crystal  space group  system  functional  remark  result
MgCd5S2Se4  R3, #146  neutral vacancy on the Cd sublattice (next to 4 Se), 24-site supercell  vdW-DF2  doubtful: the moment doesn't fit the electron count, so bands are partly filled on this k-mesh  cell spin magnetic moment 1.53 μB; largest atomic spin magnetic moment 0.196 μB
Al2B6N5P3  P3m1, #156  S dopant on a P site (site 1 of 3), S doping level: 8.33%  DFT-PBEsol  doubtful  cell spin magnetic moment 0.213 μB; largest atomic spin magnetic moment 0.003 μB
corundum (aluminum(III) oxide)  -  Fe dopant on an Al site, 1-in-16 replacement  PBEsol+U  -  cell spin magnetic moment 5 μB; largest atomic spin magnetic moment 3.846 μB
chalcopyrite silver indium disulfide  -  Ir dopant on an Ag site, 1-in-8 replacement  PBEsol+SOC  doubtful: the moment doesn't fit the electron count, so bands are partly filled on this k-mesh  cell spin magnetic moment 1.012 μB; largest atomic spin magnetic moment 0.511 μB; largest single-atom μ_orb (magnitude) 0.198 μB
barium zinc oxide (BaZnO2)  Cmcm, #63  neutral vacancy on the Ba sublattice, 32-site supercell  r²SCAN+D4  -  cell spin magnetic moment 2 μB; largest atomic spin magnetic moment 0.183 μB
ordered Ga0.375Al0.625As0.5Sb0.5  P1, #1  Ti dopant on an Al site (site 1 of 5), 1-in-10 replacement  DFT-PBEsol  doubtful: the moment doesn't fit the electron count, so bands are partly filled on this k-mesh  cell spin magnetic moment 0.832 μB; largest atomic spin magnetic moment 0.594 μB
Li2CrO2F  P-3m1  neutral O interstitial, 24-atom cell  PBEsol+SOC  not the ground state  cell spin magnetic moment 12 μB; largest atomic spin magnetic moment 2.804 μB; largest single-atom μ_orb (magnitude) 0.029 μB
Zr2N2O  C2/m, #12  neutral vacancy on the Zr sublattice (6-fold site), 30-site supercell  r²SCAN+rVV10  -  cell spin magnetic moment 3.994 μB; largest atomic spin magnetic moment 0.794 μB
Cs2As3  Fmmm, #69  neutral As self-interstitial, 30-site supercell  r²SCAN+D4  -  cell spin magnetic moment 1 μB; largest atomic spin magnetic moment 0.141 μB
Ba2CdH6  I4/mmm, #139  neutral vacancy on the H sublattice (12-fold site), 45-site supercell  r²SCAN+rVV10  -  cell spin magnetic moment 1 μB; largest atomic spin magnetic moment 0.037 μB
ordered Ba0.25Sr0.75O  Pm-3m, #221  Br dopant on an O site (next to 2 Ba and 4 Sr), 1-in-16 replacement  hybrid DFT (HSE06)  doubtful  cell spin magnetic moment 0.000 μB; largest atomic spin magnetic moment 0.000 μB
MgCuVO4  Cmcm, #63  Ge dopant on a vanadium site, 1-in-6 replacement  DFT (r2SCAN)  -  cell spin magnetic moment 0.998 μB; largest atomic spin magnetic moment 0.232 μB